First-principles data

Ga2TiO5 (space group Cmcm) by HSE06 => calculated electronic band gap 4.63 eV
Sr2IrPt3Sn4 (space group P-4m2) by r2SCAN => Im ε_inter at ħω = 3 eV 6.5, Im ε_inter at ħω = 5 eV 6.3
Ba3Pd4Sb4 (space group C2/m) by r²SCAN+rVV10 => mean ε2 over 800–2500 nm (interband only, no Drude term) 19
SrS2O6 (space group R3) by r²SCAN+rVV10 => V/N 18.3 A^3/atom
Sr2CaMg (space group Imm2) by r2SCAN => magnitude of CQ(Mg) 2.07 MHz, highest zero-field quadrupole resonance frequency of the Mg nuclei 0.619 MHz
MnNiPdGa (space group F-43m) by r2SCAN => mean Bader effective charge QB of Mn 0.79 e, mean Bader effective charge QB of Ni -0.32 e, mean Bader effective charge QB of Pd -0.82 e, mean Bader effective charge QB of Ga 0.35 e
Sr3MoO6 (space group R-3) by HSE06 => calculated electronic band gap 3.92 eV
orthorhombic LuFeO3 (space group Pnma) by r²SCAN+U => mean Bader effective charge QB of Lu 2.21 e, mean Bader effective charge QB of Fe 1.89 e, mean Bader effective charge QB of O -1.37 e
CoCrS3 (space group P2_1/m) by r2SCAN => V/N 16.3 A^3/atom
MoO(P2O7) (space group P2_1/c) by r2SCAN => electron effective mass along a 1.6 m_0
Sc2ZrAu3 (space group P2/m) by r2SCAN => net spin moment 0.15 μB/atom
La2Ir3AlSi4 (space group P-4m2) by r2SCAN => Im ε_inter at ħω = 0.5 eV 66, Im ε_inter at ħω = 0.75 eV 40, Im ε_inter at ħω = 1 eV 25, Im ε_inter at ħω = 1.25 eV 27, Im ε_inter at ħω = 1.5 eV 23, Im ε_inter at ħω = 2 eV 13
ordered YPt2Ga0.5Al0.5 (space group P-3m1) by r2SCAN => N(EF) with SOC 0.50 per eV per atom
Cr2MnSi (space group Immm) by r2SCAN => V/N 11.3 A^3/atom
CrIrSbO6 (space group P42nm) by HSE06 => calculated minimum direct band gap 1.70 eV
TlAgF2 (space group Amm2) by r²SCAN shifted to the HSE06 gap => long-wavelength refractive index 2.24, ε∞ 5.01, refractive index at 589 nm 2.51, birefringence in the long-wavelength limit 0.435, birefringence value (Δn) at λ = 589 nm 0.873, direct absorption onset at α = 1 μm⁻¹ 2.40 eV